Calculated properties

With HSE06 on r²SCAN geometries, we obtain for an O atom (bonded to 2 Ga and 1 Zn; 2.51 Å from the defect) at interstitial H (charge -1; as a hydroxyl; nearest metals Ga at 2.5 Å, Ga at 2.7 Å, In at 2.7 Å, Ga at 3.3 Å and Zn at 3.3 Å) in reduced-density amorphous InGaZnO4 (ρ = 5.24 g cm⁻³) (remark: such values missed their lab check; a learned potential made the glass; metals trap two of the electrons, and in HSE06 such forms are almost never as stable as charge +1; includes a lasting rearrangement of the glass) an electric quadrupole coupling constant C_Q of the O-17 nucleus of 6.55 MHz.